Crystal; Case; Functional; Remark; Gibbs energy rise at 25 °C (between the two points that set ωB97M-V's barrier) [kJ/mol]
the aqueous cleavage of the B-N bond of B(NH2)2-NHB(NH2)2 (a cluster model of boron nitride) by OH⁻; 3 further explicit waters, etchant at 1 mol/L, associative path; B3LYP-D4/C-PCM; this method missed its lab check; 101.2
Zn–O cleavage by H3PO4(aq) in Zn(OH)(H2O)2–OGa(OH)2(H2O) (In, Ga, Zn or Sn oxide model cluster, e.g. for IGZO or ITO); 3 further explicit waters, etchant at 1 mol/L, a path on which the metal first binds the new group; B3LYP-D4/C-PCM; "this method missed its lab check; the metal has fewer neighbors than in many solids, so may react far more easily than its film; the metal may hold too few waters; ωB97M-V's barriers on metals are below measured ones; forms with a further bridge, which can be much lower, were left out"; 18.9
oxidation of the Si-Si bond in the silicon cluster model SiH(SiH3)(OH)-SiH3 by aqueous H2O2/HF; 3 further explicit waters, etchant at 1 mol/L, its parts already together, one-step oxidation; B3LYP-D4/C-PCM; this method missed its lab check; 91.4
the aqueous cleavage of the Si-O bond of Si(OH)2F-OSi(OH)3 (a cluster model of SiO2) by water; 2 further explicit waters, in pure water, associative path; B3LYP-D4/C-PCM; this method missed its lab check; 54.1
cleavage of the Ge-Ge linkage in Ge(OGeH3)(GeH3)2-GeH3, a cluster model of Ge beneath its native oxide, by aqueous HF2⁻; 3 further explicit waters, etchant at 1 mol/L, direct path with no adduct; B3LYP-D4/C-PCM; "this method missed its lab check; ωB97M-V's barriers for Ge and SiGe are far above those from measured etch rates"; 128.6
Ti–N hydrolysis step in wet etching of surface-oxidized titanium nitride by aqueous acid (H3O⁺ on the Ti(OH)3-NHTi(OH)3 cluster); 3 further explicit waters, etchant at 1 mol/L, hydrolysis; B3LYP-D4/C-PCM; "this method missed its lab check; rough, as its top isn't a saddle; the metal has fewer neighbors than in many solids, so may react far more easily than its film; the metal may hold too few waters; ωB97M-V's barriers on metals are below measured ones; forms with a further bridge, which can be much lower, were left out"; 21.2
the aqueous cleavage of the Al-N bond of Al(OH)2(H2O)-NH2 (a cluster model of AlN) by HBr; 3 further explicit waters, etchant at 1 mol/L, its parts already together, a path on which the metal first binds the new group; B3LYP-D4/C-PCM; "this method missed its lab check; the metal has fewer neighbors than in many solids, so may react far more easily than its film; the metal may hold too few waters; ωB97M-V's barriers on metals are below measured ones"; 57.0
F⁻ attack on a MoO2(OH)-OMoO2OH cluster representing MoO3 with Mo–O bond rupture in aqueous medium; 3 further explicit waters, etchant at 1 mol/L, a path on which the metal first binds the new group; B3LYP-D4/C-PCM; "this method missed its lab check; the metal has fewer neighbors than in many solids, so may react far more easily than its film; the metal may hold too few waters; ωB97M-V's barriers on metals are below measured ones; forms with a further bridge, which can be much lower, were left out"; 25.4